Computed values

At the r²SCAN+rVV10 shifted to the HSE06 gap level, triclinic C14H13NO6 (No. 2) shows a refractive index for 589 nm light polarised at an angle of 31° to the a-axis of 1.65, an index of refraction at 589 nm along a principal axis tilted 22° from b of 1.99 and a principal refractive index at 589 nm (axis inclined 42° to c) of 2.02.
At the r2SCAN meta-GGA level, rhombohedral scandium dihydrogen phosphate (No. 161) shows an electron mass m* in the basal (ab) plane of 7.5 m₀ and an electron effective mass along the c axis of 5.3 m₀.